With r2SCAN+rVV10, we obtain for BaBi₂CuS₄ (Cmcm, No. 63) a quadrupole coupling size (Bi) of 479 MHz, a highest NQR line (Bi) of 79.8 MHz, a field gradient Vzz (Cu) of -1.79 ×10²¹ V/m², a field gradient's asymmetry (Cu) of 0.96, a quadrupole coupling size (Cu) of 9.54 MHz and a highest NQR line (Cu) of 5.45 MHz. Calculations on Li₂MgTiO₄ (I-4m2, No. 119) with HSE06 yield a theoretical least direct gap of 3.53 eV and a theoretical band gap with spin-orbit coupling of 3.47 eV. Calculations on MgIrZn₂ (Fm-3m, No. 225) with r²SCAN yield a reflectance (450 nm) of 51 %, a reflectance (550 nm) of 57 %, a reflectance (633 nm) of 61 % and a reflectance (650 nm) of 61 %. With r²SCAN, we obtain for Y₄NiTe (Pnma, No. 62) a volume of 26.3 Å³/atom. With r²SCAN, we obtain for SrNiGe₂ (R-3m, No. 166) a reflectance (450 nm) of 36 %, a reflectance (550 nm) of 41 %, a reflectance (633 nm) of 44 % and a reflectance (650 nm) of 44 %. Calculations on Y₃Rh₂Ga₃ (Cmcm, No. 63) with r²SCAN yield an electrons per atom (filled shells, Y 4d) of 1.9, a band centre from the Fermi level (filled shells, Y 4d) of -2.06 eV, an electrons per atom (filled shells, Rh 4d) of 8.4, a band centre from the Fermi level (filled shells, Rh 4d) of -2.43 eV, an electrons per atom (filled shells, Ga 4s) of 1.2 and a band centre from the Fermi level (filled shells, Ga 4s) of -6.58 eV. Calculations on SrTiO₃ (R-3, No. 148) with r²SCAN yield a hole mass (in the ab plane) of 3.9 m_e and a hole mass (along c) of 6.0 m_e. Calculations on Sr₃Ga₂Al (P2₁/c, No. 14) with r²SCAN yield a mean Bader basin volume (Sr) of 23.5 Å³, a mean Bader basin volume (Ga) of 40.2 Å³ and a mean Bader basin volume (Al) of 31.1 Å³. Calculations on Ba₁₂Ag₆Zn (Im-3, No. 204) with r²SCAN yield a formation energy of -0.15 eV/atom. Calculations on Y₄Ru₃ (I-43m, No. 217) with r²SCAN yield an interband ε2 (0.5 eV) of 35, an interband ε2 (0.75 eV) of 11, an interband ε2 (1 eV) of 31, an interband ε2 (1.25 eV) of 27, an interband ε2 (1.5 eV) of 20 and an interband ε2 (2 eV) of 21. Calculations on Ni3Ir (Pm-3m) with r2SCAN + SOC yield a spin magnetisation of 0.82 T. Calculations on LaAlWO₆ (P312, No. 149) with r²SCAN yield a formation energy of -3.07 eV/atom. With r²SCAN, we obtain for Sm₂MnGa₆ (Fm-3m, No. 225) a permittivity at 633 nm (ε1) of 4.4 and a permittivity at 633 nm (ε2) of 27. Calculations on La₂AgAu₃Zn₄ (P-4m2, No. 115) with r²SCAN yield a permittivity at 633 nm (ε1) of -9.2 and a permittivity at 633 nm (ε2) of 12. With r2SCAN+rVV10, we obtain for CH₃NH₃F (R3m, No. 160) an electron density of states mass of 1.8 m_e, an effective density of conduction states at 300 K of 6.2e+19 per cm³, a distance to the next conduction band of 2.36 eV, a hole mass of 4.3 m_e, a hole density of states mass of 12 m_e and an effective density of valence states at 300 K of 1.1e+21 per cm³. With r²SCAN, we obtain for La₂CoGeN (P2₁/m, No. 11) a plasma frequency of 2.11 eV, a rms Fermi velocity of 2.63 ×10⁵ m/s, a resistivity times mean free path of 33.0 ×10⁻¹⁶ Ω m², a lowest plasma frequency of 1.27 eV, a highest plasma frequency of 3.14 eV and a resistivity times mean free path along best axis of 17.0 ×10⁻¹⁶ Ω m². With r²SCAN, we obtain for CoPTe (Pca2₁, No. 29) a formation energy of -0.23 eV/atom. With r²SCAN, we obtain for K₃LaSb₂O₆ (P-3m1, No. 164) an electrons per atom (filled shells, Sb 5s) of 1.3, a band centre from the valence band top (filled shells, Sb 5s) of -6.12 eV, an electrons per atom (filled shells, Sb 5p) of 1.8, a band centre from the valence band top (filled shells, Sb 5p) of -2.80 eV, an electrons per atom (filled shells, O 2p) of 5.0 and a band centre from the valence band top (filled shells, O 2p) of -1.85 eV. With r²SCAN, we obtain for NiSc₇Cl₁₂ (R-3, No. 148) a bulk modulus of 31 GPa. With r²SCAN, we obtain for SrMgRuGa2 (P4/mmm) a formation energy of -0.38 eV/atom. With HSE06, we obtain for Ra2GdTaO6 (Fm-3m) a theoretical band gap of 4.95 eV. Calculations on Rb₂Hg₂Bi (Immm, No. 71) with r2SCAN+rVV10 yield an interband ε2 (0.5 eV) of 1.3, an interband ε2 (0.75 eV) of 2.2, an interband ε2 (1 eV) of 3.6, an interband ε2 (1.25 eV) of 4.6, an interband ε2 (1.5 eV) of 5.1 and an interband ε2 (2 eV) of 20. Calculations on BaInBi2 (C2/c) with r2SCAN+rVV10 yield a mean Bader basin volume (Ba) of 30.2 Å³, a mean Bader basin volume (In) of 27.7 Å³ and a mean Bader basin volume (Bi) of 41.5 Å³. With r²SCAN, we obtain for La2HfIn9 (P4/mmm) a states at Fermi level with spin-orbit coupling of 0.40 per eV per atom. Calculations on Sr₅Ag₃ (I4/mcm, No. 140) with r²SCAN yield a states at the Fermi level of 0.59 per eV per atom. With r2SCAN+rVV10, we obtain for Si(NH₃)₂F₄·2NH₃ (Cmce, No. 64) a gap slope with pressure of 79.1 meV/GPa, a theoretical gap slope with log volume of -1.60 eV, a theoretical least direct gap slope with log volume of -1.60 eV and a hydrostatic bulk modulus of 20.2 GPa. Calculations on Sm(SO₄)(OH) (P2₁/c, No. 14) with r²SCAN yield a mean electron effective mass of 2.30 m_e. Calculations on Y₂Rh₅ZnB₂ (P4/mbm, No. 127) with r²SCAN yield a mean Bader basin volume (Y) of 12.9 Å³, a mean Bader basin volume (Rh) of 17.3 Å³, a mean Bader basin volume (Zn) of 12.9 Å³ and a mean Bader basin volume (B) of 7.9 Å³. Calculations on C₁₂H₁₈Fe₃N₄O₁₈ (P-1, No. 2) with r2SCAN+U+rVV10 yield a nearest neighbours (H–O) of 0.97 Å, a nearest neighbours (H–C) of 1.08 Å, a nearest neighbours (C–O) of 1.24 Å, a nearest neighbours (N–C) of 1.33 Å and a nearest neighbours (Fe–O) of 2.02 Å. Calculations on NaTl₂CeBr₆ (P2₁/c, No. 14) with r2SCAN+U yield a mean Bader basin volume (Na) of 9.8 Å³, a mean Bader basin volume (Tl) of 33.2 Å³, a mean Bader basin volume (Ce) of 20.9 Å³ and a mean Bader basin volume (Br) of 41.5 Å³. With r²SCAN, we obtain for NaRuO(AsO₄) (C2/c, No. 15) a net magnetic moment of 0.00 μB/atom. With HSE06, we obtain for PbHg₂F₈ (I-42m, No. 121) a theoretical band gap of 1.94 eV.